Computed values

triclinic Hf3ZrO8 (space group P1, triclinic) by r2SCAN shifted to the HSE06 gap => absorption threshold for vertical transitions at α = 1 μm⁻¹ 6.13 eV, calculated absorption onset energy minus bandgap 0.35 eV, absorption threshold for vertical transitions at α = 10 μm⁻¹ 6.40 eV, direct absorption coefficient at 589 nm 0.00 per μm, theoretical maximum power conversion efficiency of a 0.5 μm thick solar cell from direct absorption 0.0 %
tetragonal VPt6Au (space group P4/mmm, tetragonal) by r²SCAN => average net Bader charge per V atom 1.47 e, average net Bader charge per Pt atom -0.24 e, average net Bader charge per Au atom 0.00 e